compound & space group & system & functional & remark & electron affinity (EA) [eV] \\
\hline
trigonal BeCdSSe & P3m1, No. 156 & (112̄0) surface, 9.5 Å film & HISS & - & 3.13 \\
monoclinic Rb₂Te₅ & C2/m, No. 12 & (110) surface, 20.2 Å film & r2SCAN & - & 2.84 \\
monoclinic Sr₂In₂O₅ & C2/m, No. 12 & (100) surface, 4.8 Å film & r2SCAN & - & 2.43 \\
rhombohedral neptunyl(VI) fluoride & R3̄m, No. 166 & two-dimensional (2D) nanosheet, 3 layers & HISS & - & 5.58 \\
LiInI₄O₁₂ & - & substitutional germanium impurity at the iodine site (GeI) (site 2 of 2) in a sheet, 1 in 8 & r²SCAN+D3(BJ)-ATM & doubtful & 6.35 \\
monoclinic ZrS₂I₂ & C2/m, No. 12 & two-dimensional (2D) nanosheet, 1 layer & LDA & - & 4.69 \\
Cd4HgS4Te & Imm2 & (100) surface, 8.5 Å film & HSE06 & - & 4.11 \\
tin sesquisulfide & - & neutral sulfur vacancy (VS) (4-fold site) in a sheet, 30-atom cell & PBEsol+D3(BJ) & - & 4.64 \\
monoclinic NaO₂Cl & C2/c, No. 15 & (100) surface, 5.8 Å film & HSE06 & - & 1.30 \\
monoclinic gallium monochloride & C2/m, No. 12 & two-dimensional (2D) nanosheet, 3 layers & rVV10 & - & 4.78 \\
tetragonal CsAuC₂ & P4/mmm, No. 123 & (110) surface, 16.7 Å film & HSEsol & - & 2.53 \\
orthorhombic VNbO₄ & Pbcn, No. 60 & (010) surface, 17.2 Å film & HSE06 & doubtful: the cells may differ in a second way, such as a distortion that only some of them made, so their differences needn't come from the stated change & 3.85 \\